Simulation summary

The (110) surface of Si4C (I41/amd) (9.9 Å film) was studied in hybrid DFT (HSE06), where its calculated band gap equals 0.0 eV. When Si0.8C0.2 (alloy, amorphous) is measured, the band gap is 2.0 eV (film, plasma-deposited from SiH4 and C2H4). A Cu atom occupying an Ag lattice site (Cu_Ag) in monoclinic Ag2SnSeTe2 (Cm) (substitution level 1/12) was studied in hybrid DFT (HSE06), where its calculated widest gap near the Fermi level equals 0.442 eV and its calculated gap between filled and empty levels equals 0.442 eV. calcium carbonate-IIIb was studied in DFT (r2SCAN), where its lattice constant a equals 6.212 Å, its lattice constant b equals 6.416 Å and its lattice constant c equals 6.429 Å. Within HSE03, the (10-10) facet of rhombohedral Mg5Bi (R32) (thickness t = 9.6 Å) is found to have a density of states within about 0.2 eV of the Fermi level of 0.443 states/eV per atom. tetragonal RuPtNi2 (P4/mmm) was studied in hybrid DFT (HSE06) (remark: doubtful), where its mean Fermi velocity equals 5.696 10⁵ m/s. A P atom occupying a Ge lattice site (P_Ge) (next to 1 Ge, 1 Si and 2 Sn) in monoclinic ordered Sn0.4Si0.2Ge0.4 (Cm) (P doping level: 12.5%) was studied in HISS, where its density of states within about 0.4 eV of the Fermi level equals 0.220 states/eV per atom. Within DFT (r2SCAN), monoclinic Ba2MgAl2As4 (C2/m) is found to have a lattice constant a of 15.90 Å, a lattice constant b of 4.059 Å and a lattice constant c of 7.590 Å. Within BEEF-vdW, BaIrPdO6 (P312) is found to have a density of states within about 0.2 eV of the Fermi level of 0.276 states/eV per atom, a spin polarisation near the Fermi level of 0.33 % and a largest spin moment on one atom of 1.341 μB. Within MACE-MPA-0 (machine-learned potential), the (10-10) facet of rhombohedral PtAl4Si (R-3m) (thickness t = 4.9 Å) is found to have a surface energy of 1.2 J/m². V substituting for Hf in Ti2Hf2MoC5 (R-3m) (1 in 8) was studied in DFT (PBEsol), where its substitution energy equals 1.4 eV. Within DFT (r2SCAN), a neutral Cs vacancy (V_Cs) in orthorhombic Cs2PdH2 (Pnnm) (30 atoms per supercell, pure elements as reference) is found to have a formation energy of 2.6 eV. The (100) facet of tetragonal Zr2AuAl2 (P4/mbm) (thickness t = 13.1 Å) was studied in WC, where its density of states within about 0.2 eV of the Fermi level equals 0.595 states/eV per atom.